Calculated properties

According to r2SCAN, one Tl interstitial in porous carbon-doped oxide (SiCOH) with a methyl-to-Si ratio of 2/3 (charge state +2, averaged over the lowest-energy site in each cell) (remark: this method missed its lab check; the glass is a bond-switching model) has a distance from Tl to its nearest neighbor of 2.73 Å.